When Si3Sn (P-4m2) (under +1.6% of biaxial strain in the (001) plane) is calculated with WC, the computed largest energy gap near the Fermi level is 0.310 eV and the computed energy separation between the highest filled and lowest empty states is 0.310 eV.
We ran PBE+D3(BJ) on V_Se⁰ (site 2 of 2) in PtSSe (P3m1, no. 156) (24-atom cell, from the pure elements) and found that its energy of formation is 1.96 eV.
We ran r²SCAN on the rutile vanadium(IV) oxide (100) surface (4.5 Å film) and found that its average DOS within approximately ±0.2 eV of the Fermi level is 0.357 states/eV per atom, its DOS spin polarization near EF is 100 % and its highest spin moment of any atom is 1.102 μ_B.
We ran GGA-PBEsol on magnesium dioxide (MgO2) (R-3m, no. 166) and found that its V/N is 10.0 Å³/atom.
We ran GGA-PBE on the (110) surface of MnZn (Pm-3m) (10.4 Å film) and found that its total magnetic moment per atom is 1.55 μB/atom.
When the B20 nickel monosilicide (001) surface (P2_13, no. 198) (6.7 Å film) is calculated with DFT-LDA (remark: doubtful: it includes the strain energy of another functional's geometry), the surface energy is 1.40 J m⁻².
We ran GGA-PBEsol on V_O⁰ (next to 1 Ru and 2 W) in O4RuW (P-42_1m, no. 113) (24-atom cell) and found that its mean radial displacement of the defect's first coordination shell (positive outward) is -0.104 angstrom and its largest displacement magnitude among host-lattice atoms is 0.265 angstrom.
We ran MACE-MPA-0 (machine-learned potential) on the Al2Cu3 (001) surface (C2/m, no. 12) (12.9 Å film) and found that its surface energy is 1.40 J m⁻².
When Cd2HfO6Ti (R3, no. 146) is calculated with r²SCAN (remark: doubtful: it includes the strain energy of another functional's geometry), the alloy formation enthalpy from the R3c parent compounds CdHfO3 and CdTiO3 is 6.461 meV per atom.
We ran B3LYP on the ordered Mg0.6Zn0.4O (110) surface (I4/mmm, no. 139) (8.5 Å film) and found that its ionisation energy is 6.01 eV.
When the (010) surface of PdNiGe2 (P21/m) (3.6 Å film) is calculated with GGA-PBE, the average DOS within approximately ±0.2 eV of the Fermi level is 0.621 states/eV per atom.
When Br substituting for Se (site 2 of 4) in WMoSe4 (P-3m1) (1 in 24) is calculated with PBE+D3(BJ), the unit cell dimension a is 3.278 angstrom, the length of lattice vector c is 25.54 angstrom, the average distance from the impurity site to the 3 nearest atoms is 2.616 angstrom and the relative change in volume per atom is 0.001 %.
When the ordered Sn0.2Ge0.8 (100) surface (C2/m, no. 12) (18.2 Å film, hydrogen-capped) is calculated with r²SCAN (remark: doubtful: it includes the strain energy of another functional's geometry), the γ (relative to bulk and molecular H2) is 0.378 J m⁻².
When ordered Pt2Si0.75Ge0.25 (P4/mmm, no. 123) is calculated with PET-OMAD-S (machine-learned potential) (remark: doubtful), the alloy formation enthalpy from the I4/mmm parent compounds Pt2Si and Pt2Ge is 5.108 meV per atom.
We ran r²SCAN on the 3C-gallium monophosphide (110) surface (3.8 Å film) and found that its electron affinity (EA) is 3.66 eV. In the lab, it shows an electron affinity of 3.45 eV (single crystal, (110) face, cleaved surface, approximate preliminary value, photoemission).
We ran DFT-LDA on Co7Ge6Sc4 (Im-3m, no. 229) and found that its average DOS within approximately ±0.4 eV of the Fermi level is 0.589 states/eV per atom.
When ordered Zr0.5Ti0.5Si (P2_1/m, no. 11) is calculated with PET-MAD-S 1.6 (machine-learned potential), the K0 is 134 GPa.
When the FeB-type hafnium monosilicide (100) surface (6.9 Å film) is calculated with rVV10, the E_vac − EF is 3.30 eV.
When the Al2NiRu (110) surface (P4/mmm, no. 123) (12.6 Å film) is calculated with GGA-PBE, the average DOS within approximately ±0.2 eV of the Fermi level is 0.473 states/eV per atom.
When Hf4Tl2Sn (Cmmm) is calculated with PET-OMat-S (machine-learned potential), the Voigt–Reuss–Hill shear modulus is 57.57 GPa, the isotropic Young's modulus in the Voigt–Reuss–Hill (VRH) scheme is 145.4 GPa, the frequency of the highest optical mode at Γ in the computed cell is 224.8 1/cm and the alloy formation enthalpy from the P6/mmm parent compounds Hf4Tl3 and Hf4Sn3 is -9.883 meV per atom.
When the 6R-calcium digermanide (11-20) surface (R-3m, no. 166) (4.0 Å film) is calculated with LAK (remark: doubtful: it includes the strain energy of another functional's geometry), the surface energy is 0.72 J m⁻².
When a sheet of beta-GaS (P63/mmc) (4 layers) is calculated with PBE+D3(BJ), the average nearest-neighbour interatomic distance is 2.341 angstrom, the thickness excluding van der Waals radii is 27.70 angstrom and the mean layer spacing is 7.689 angstrom.
We ran BLYP+D3(BJ) on ordered InP0.5As0.5 (P-4m2, no. 115) and found that its computed energy separation between the highest filled and lowest empty states is 0.192 eV.
We ran GLLB-SC on a sheet of W2SSe3 (C2/m) (2 layers) and found that its computed band gap is 1.82 eV.
We ran GGA-PBE on the MgNi2P (100) surface (Pnma, no. 62) (6.4 Å film) and found that its average DOS within approximately ±0.2 eV of the Fermi level is 0.383 states/eV per atom.
We ran MACE-MPA-0 (machine-learned potential) on W_Te⁰ (next to 3 Mo) in MoSe3TeW (P3m1, no. 156) (36-atom cell, from the pure elements) (remark: doubtful: it includes the strain energy of another functional's geometry) and found that its energy of formation is 3.55 eV.
We ran GGA-PBEsol on the CoCuPt2 (110) surface (Pmmm, no. 47) (8.6 Å film) and found that its average nearest-neighbour interatomic distance is 2.564 angstrom, its slab thickness between the outermost nuclei is 6.513 angstrom and its smallest interatomic separation is 2.504 angstrom.
When the cubic boron monoarsenide (110) surface (F-43m, no. 216) (5.1 Å film) is calculated with RPBE, the E_vac − EF is 5.43 eV.
When a 2D sheet of ordered W0.5Mo0.5Te2 (Cm, no. 8) (1 layer) is calculated with r2SCAN+rVV10, the cleaving energy is 0.35 J m⁻².
When ordered Mg0.5Cd0.5 (Amm2, no. 38) is calculated with PET-MAD-S 1.6 (machine-learned potential), the heat of formation is -0.08 eV/atom. Experiment gives MgCd (B19, Pmma) a formation enthalpy of -16 kJ/mol, or -0.085 eV/atom.
When CoCu2Ni (I-4m2, no. 119) is calculated with GGA-PBEsol, the average DOS within approximately ±0.4 eV of the Fermi level is 1.111 states/eV per atom, the DOS spin polarization near EF is -67.65 % and the highest spin moment of any atom is 1.518 μ_B.
We ran r²SCAN on Al3In2GaN6 (P1) and found that its relative permittivity εr (electronic contribution, averaged over directions) is 5.364 and its orientationally averaged refractive index in the long-wavelength limit is 2.316.